According to r2SCAN meta-GGA, grain-boundary diffusion of Cl along the Σ11 (113)[1-10] symmetric tilt boundary of fcc Rh (remark: this method missed its lab check) has a segregation energy from its most stable site in bulk Rh (negative if bound) of -0.81 eV.